Calculated properties

crystal & symmetry & system & functional & remark & result \\
\hline
m-ZrO$_{2}$ & - & Nb atom occupying a Zr lattice site complexed with an O self-interstitial, charge 0, spin 1/2, about C1 symmetry, nucleus: O with 3 Zr at 2.04 to 2.18 Å, 2.56 Å from the atom with the most spin & HSE06 & this charge is never the stable one & Fermi contact hyperfine coupling a$_{iso}$ of ¹⁷O -7.24 MHz; anisotropic ¹⁷O hyperfine coupling constant b (A∥ = a + 2b) -5.16 MHz; oxygen-17 quadrupole coupling constant (QCC) -0.88 MHz; η$_{Q}$ 0.89; spin-up minus spin-down electron count in the atom's Voronoi cell 0.028 electrons; atomic s spin population ρ$_{s}$ (PAW sphere) 0.001 electrons \\
AlAs (F-43m) with Zn on 1.56% of the Al sites (3.4×10²⁰ cm⁻³) & - & periodic array of neutral dopants, at the undoped r2SCAN lattice, no spin-orbit coupling & r2SCAN & the same calculation in HSE06 missed its lab check & optical effective mass m*$_{opt}$ (undoped host, rigid bands, same hole concentration) 0.539 m_e; unscreened plasma energy of the undoped host in the rigid-band approximation at the same hole concentration 0.935 eV \\
the reaction Mo((CH3)3CN)2(N(CH3)2)2* → Mo((CH3)3CN)2(N(CH3)2)* + N(CH3)2* on Mo(321) precovered with 5.4 Si per nm² & - & 1.67 nm² cell & harmonic transition-state theory on optB88-vdW//rev-vdW-DF2 & the same calculation in rev-vdW-DF2 missed its lab check on clean surfaces' barriers; may be too fast, as any rise to the separated fragments isn't counted & log10(k$_{1}$/s⁻¹), forward step, T = 200 °C 12.5; log10(k$_{1}$/s⁻¹), forward step, T = 300 °C 12.6; log10(k$_{1}$/s⁻¹), forward step, T = 400 °C 12.7; log10 of the reactive sticking coefficient at 300 °C 0.0 \\
pristine tungsten (110) substrate & - & C atom (bonded to H and 2 C, and to 3 W of the surface) of intact adsorbed Mo(C6H6)2, θ = 0.88 nm⁻² & RPBE ΔSCF on r2SCAN+rVV10 geometries & not checked against measurements; partly dissociated, with a bond stretched by over 18% & core-level C 1s binding-energy shift (relative to C bonded to H, 2 C and Mo in gaseous Mo(C6H6)2, after adding the adsorbate-free surface's work function) -0.28 eV \\
non-crystalline In–Ga–Zn oxide with [In]:[Ga]:[Zn] = 10:1:1 & - & O atom (bonded to 3 In; 3.65 Å from the defect) at an O vacancy with one H 2.6 Å away (charge -1; as H on metal; the missing O was bonded to 3 In; the metals nearest to the vacant site are In at 1.9 Å, In at 2.2 Å, In at 2.3 Å, In at 2.9 Å and Zn at 3.2 Å) & r2SCAN & not checked against measurements; a learned potential made the glass; it may ionize in a larger cell; metals trap two of the electrons, and in HSE06 such forms are almost never as stable as charge +1; without the cell's charged background, about 0.2 eV higher per unit of positive charge; with the core hole its sign may differ & initial-state O 1s core-level binding energy shift relative to the O average in the defect-free film -0.16 eV; ΔE$_{B}$(O 1s, initial state) with respect to the same site in the defect-free cell -0.04 eV \\
AlF$_{2}$I(ads) → AlF$_{2}$(ads) + I(ads) on Al-terminated Ni$_{2}$Al$_{3}$(10-11) & - & - & harmonic transition-state theory on rev-vdW-DF2 & this method missed its lab check on barriers & log10(k$_{1}$/s⁻¹), forward step, T = 200 °C 10.1; log10(k$_{1}$/s⁻¹), forward step, T = 300 °C 10.6; log10(k$_{1}$/s⁻¹), forward step, T = 400 °C 10.9; log10 k$_{b}$ (s⁻¹ per site, unit coverages) at 300 °C 10.3; log10 of the reactive sticking coefficient at 300 °C 0.0 \\
the reaction SiCl2* → SiCl* + Cl* on Si-terminated Mo3Si(110) precovered with 14.8 Si per nm² & - & 1.35 nm² cell & harmonic transition-state theory on rev-vdW-DF2 & this method missed its lab check on clean surfaces' barriers; an adsorbed state may be short-lived; the layer has a lower arrangement that the search missed & log10(k$_{1}$/s⁻¹), forward step, T = 200 °C 7.7; log10(k$_{1}$/s⁻¹), forward step, T = 300 °C 8.5; log10(k$_{1}$/s⁻¹), forward step, T = 400 °C 9.1 \\
zinc blende GaN with Sr on 16.7% of the cation sites and Ti on 16.7% of the cation sites & - & stress-free, one quasi-random Ga32Sr8Ti8N48 cell & HSE06 on r2SCAN+rVV10 geometries & this method missed its lab check & theoretical electronic band gap (counting any defect levels) 2.67 eV \\
the reaction SiH3CH3* → SiH2CH3* + H* on Ni/Si-terminated NiSi(111) precovered with 1.9 Me-amd per nm² & - & 1.54 nm² cell, Me-amd: N,N'-dimethylacetamidinate & r2SCAN+rVV10//rev-vdW-DF2 & the same calculation in rev-vdW-DF2 missed its lab check on clean surfaces' barriers; the search may have missed a lower arrangement of the layer & transition-state energy relative to the adsorbed reactant 0.45 eV; apparent activation barrier, referenced to the gas-phase reactant 0.07 eV \\
amorphous ternary oxide containing gallium and zinc in a mole ratio of 2 to 1 & - & O atom (bonded to 2 Ga and 1 Zn; 3.87 Å from the defect) at interstitial H (charge +1; as a hydroxyl; nearest metals Zn at 2.4 Å, Ga at 2.4 Å, Ga at 2.5 Å, Zn at 2.6 Å and Ga at 2.7 Å) & r2SCAN & such values missed their lab check; a learned potential made the glass & ¹⁷O quadrupolar coupling constant C_Q 4.65 MHz; asymmetry parameter η of the electric field gradient tensor 0.75 \\
Ti & No. 194 & decohesion between adjacent (11-20) planes, bulk interplanar distance at the cut d = 1.47 Å & r2SCAN & in r2SCAN the structure is unstable, or nearly so, even before it's strained; r2SCAN probably overstates the clean faces' magnetism & cleavage stress σ at an opening of 1.9 Å (unrelaxed) 11.5 GPa; cleavage stress σ at an opening of 2.6 Å (unrelaxed) 6.38 GPa; cleavage stress σ at an opening of 3.6 Å (unrelaxed) 2.19 GPa \\
a Ga vacancy near the interface of pseudomorphic Al0.25Ga0.75N on GaN(0001) & - & 1.6 Å into the Al0.25Ga0.75N from interface 1, the Ga face, (0001), of GaN against Al0.25Ga0.75N, at a site bonded to 4 N & HSE06 & one site in one model; this method missed its lab check & ε$_{vert}$(-1→-2) − E$_{VBM}$(GaN) 2.36 eV; relaxation energy after the vertical transition from charge -1 to -2 0.63 eV; ε$_{vert}$(-2→-1) − E$_{VBM}$(GaN) 1.20 eV; relaxation energy after the vertical transition from charge -2 to -1 0.53 eV; configuration coordinate displacement ΔQ for the -1/-2 transition 1.6 amu^½ Å \\